Simulation summary

We ran r2SCAN+rVV10 on BiSeCl [Pnma] and found that its theoretical density is 6.74 g/cc, its energy above the convex hull of competing phases is -34 meV/atom and its energy of cohesion is 3.01 eV per atom.